Calculated properties

With r2SCAN+rVV10, we obtain for SiH2 adsorbed on TiN(111) with a full monolayer of NH at the next N lattice sites (coverage 1.08 per nm², intact) (remark: an idealized termination) a shortest adsorbate–surface Si–N distance of 1.74 Å and a largest change in Si-H bond length on adsorption of -0.029 Å.